r2SCAN+rVV10 with HSE06 band edges gives P-3m1 La2O2Se(01-11) on I-42d MgGeAs2(110) a VBM of La2O2Se relative to MgGeAs2 of -1.18 eV and a CBM of La2O2Se relative to MgGeAs2 of 0.570 eV.

r2SCAN+rVV10 with HSE06 band edges gives cubic Ag2O(110) on a cubic NaBr(110) substrate, fit 2 a VBM of Ag2O relative to NaBr of 1.84 eV and a CBM of Ag2O relative to NaBr of -2.47 eV.